Calculated properties

compound  space group  system  functional  result  lab value
tetragonal As4 Si1 Sn1 Zn2  I-42m  -  PET-MAD-S 1.6 (machine-learned potential)  E_form -0.26 eV/atom  -
orthorhombic C1 N2 Nb1 W2  Amm2  -1% uniaxial deformation along [100]  MACE-MPA-0 (machine-learned potential)  V/N 10.2 A^3/atom  -
tetragonal Ni5 Pd1 Pt4  P4/mmm  -  r²SCAN  E_form -0.10 eV/atom  -
Sc2Se2S  R3m  -  rev-vdW-DF2  E_form -1.80 eV/atom  -
cubic Cu1 Pt1 Sc1 Sn1  F-43m  -  PET-OMat-S (machine-learned potential)  V/N 17.3 A^3/atom  -
Ni3Ge  Fm-3m  -  LDA  E_form -0.27 eV/atom  Ni3Ge (Pm-3m): formation enthalpy = -117 kJ/mol
cubic Ag1 In2 Sc1  Pm-3m  -  r²SCAN  E_form -0.25 eV/atom  -
monoclinic Co4 Ge4 Ti1 Zr3  Pm  +2.4% uniaxial deformation along [100]  PBEsol  N(E) within ~0.4 eV of EF 0.735 states/eV per atom; strain energy Es 4.957 meV/atom; uniaxial stress (tension positive) 4.642 GPa  -
hexagonal Mg1 Sn1 Zn1  P63/mmc  cell parameters taken from MgZnGe  HSEsol  N(E) within ~0.2 eV of EF 0.137 states/eV per atom  -
trigonal Br2 Cl4 Hf3  P3m1  under biaxial strain of -2.25% in the (0001) plane, other dimensions fixed  TASK  calculated band-gap energy 0.98 eV  -
trigonal C1 Fe6 N2  P-31m  at a pressure of 10 GPa  PBEsol  V/N 8.7 A^3/atom  -
tetragonal As1 In3 P2  P-4m2  P-4m2 ordered phase, 44% dissimilar pairs  PBEsol  V/N 26.2 A^3/atom  -